Computed values

At the PET-OMat-S (machine-learned potential) level, IrCo2Ga3 (P4/mmm) shows a formation energy per atom of -0.30 eV per atom.
According to SevenNet-l3i5 (machine-learned potential), Mg3STe2 (P3m1) has a formation energy per atom of -1.01 eV per atom.
At the MACE-MPA-0 (machine-learned potential) level, monoclinic LaY5Nb2O14 (C2/m, No. 12) shows a formation energy per atom of -3.45 eV per atom.
According to GGA-PBE, monoclinic Ge2Sb2Te5 (Cm, No. 8) (remark: doubtful: it includes the strain energy of another functional's geometry) has a formation energy per atom of -0.05 eV per atom. Experimentally, Ge2Sb2Te5 (layered tetradymite-like, P-3m1) has a formation enthalpy of -96.16 kJ/mol, or -0.1107 eV/atom (298 K, silver-saturated, extrapolated from 455-505 K, EMF of galvanic cells).
At the PBE+D3(BJ) level, orthorhombic SiO2 (C222_1, No. 20) (remark: doubtful: it includes the strain energy of another functional's geometry) shows a formation energy per atom of -2.69 eV per atom. When SiO2 (phase not stated) is measured, the formation enthalpy is -911 kJ/mol (298 K, crystalline).
At the GGA-PBE level, rhombohedral GaAl3N4 (R-3m, No. 166) shows a formation energy per atom of -0.91 eV per atom.
At the r²SCAN level, hexagonal ThCoPb (P-62m, No. 189) shows a formation energy per atom of -0.24 eV per atom.
At the LDA level, In2ScAlAs4 (P3m1) (remark: doubtful: it includes the strain energy of another functional's geometry) shows a formation energy per atom of -0.40 eV per atom.
According to GGA-PBE, TiSi (Cmmm) has a formation energy per atom of -0.53 eV per atom. As measured, TiSi (orthorhombic, Pnma) has a formation enthalpy of -39.2 kcal/mol.
According to PET-OMat-S+D3(BJ) (machine-learned potential), monoclinic SnSSe (Cm, No. 8) has a formation energy per atom of -0.46 eV per atom.
At the PET-OMat-S+D3(BJ) (machine-learned potential) level, monoclinic InAl3As4 (Cm, No. 8) shows a formation energy per atom of -0.34 eV per atom.
At the r2SCAN+D3(BJ) level, monoclinic W2MoS5Se (Cm, No. 8) shows a formation energy per atom of -0.96 eV per atom.